{"formula": "IrAl (CsCl prototype), Σ3 (112)[1-10] symmetric tilt grain boundary, Cu on Al site", "case": "0.88 nm² per solute atom", "xc": "PBEsol", "remark": "not checked against measurements", "impurity segregation energy at the most favourable site with respect to a substitutional lattice site in bulk IrAl (negative = exothermic) [eV]": -0.11}